Simulation summary

[HSE] interstitial O in a stack of monoclinic HfO2(010) between TiN(001) electrodes, 9.4 Å from the electrode's outer plane at interface 1, in the monoclinic HfO2, 9.4×10¹³ per cm² (remark: one site in one model; the defect moves or rebonds away from this site): charge state at the electrode's Fermi level = -2 e, number of Bader electrons that the electrode gains from the defect = -0.95, length of the O atom's shortest bond, to Hf = 2.15 Å, Bader charge of the O atom = -1.41 e